zincblende HgSe [F-43m, no. 216] by r2SCAN+rVV10 => net magnetic moment μ 0.0 Bohr magnetons per atom
hexagonal GaP by DFT-HSE06 => net magnetic moment μ 0.0 Bohr magnetons per atom
Ti2V2W3Zn [P4mm] by DFT-r2SCAN => net magnetic moment μ 0.0 Bohr magnetons per atom
PdBe5 [F-43m, no. 216] by DFT-r2SCAN => net magnetic moment μ 0.0 Bohr magnetons per atom
Ge4TeO11 [P-1] by DFT-r2SCAN => net magnetic moment μ 0.0 Bohr magnetons per atom
PdPtS2 [I4122, no. 98] by DFT-HSE06 => net magnetic moment μ 0.0 Bohr magnetons per atom
Fe3Co3Rh2 [P4/mmm, no. 123] by DFT-r2SCAN => net magnetic moment μ 2.1 Bohr magnetons per atom
MgHfH4 [P63mc, no. 186] by DFT-r2SCAN => net magnetic moment μ 0.0 Bohr magnetons per atom
CuPt2AuO6 [Cmmm, no. 65] by r2SCAN+U (remark: the magnetic order is undecided) => net magnetic moment μ 0.1 Bohr magnetons per atom
Bi3TaO7 [C2221, no. 20] by r2SCAN+rVV10 => net magnetic moment μ 0.0 Bohr magnetons per atom
AcPSe3 [P21/m, no. 11] by r2SCANh => net magnetic moment μ 0.0 Bohr magnetons per atom
IrPd6Ge [Fm-3m, no. 225] by DFT-r2SCAN => net magnetic moment μ 0.0 Bohr magnetons per atom